Simulation summary

formula; space group; theory; in-plane electron effective mass m*ab [m₀]; electron mass parallel to the c-axis [m₀]
Rb4YNp3S8; R-3m, rhombohedral; r2SCAN+rVV10; 0.41; 0.73